formula & space group & functional & density of states at the Fermi level [per eV per atom] \\
\hline
Y$_6$Sb$_2$Te$_3$Se & C2/m & r2SCAN+rVV10 & 0.37 \\
TiNi$_5$Sb & P4/mmm & r2SCAN & 0.64 \\